| crystal | symmetry | method | remark | ΔE (vs. P21/c phase) [meV/atom] |
|---|---|---|---|---|
| cubic zirconium dioxide | - | AM05 | doubtful: it includes the strain energy of another functional's geometry | 56.18 |
| rutile GeO2 | P42/mnm | hybrid DFT (HSE06) | doubtful: it includes the strain energy of another functional's geometry | -18.58 |
| TaNO | I4_1md | DFT (PBEsol) | - | 104.2 |
| Sr2GeO4 (strontium orthogermanate) | P2_1/m | DFT (r2SCAN) | - | 70.35 |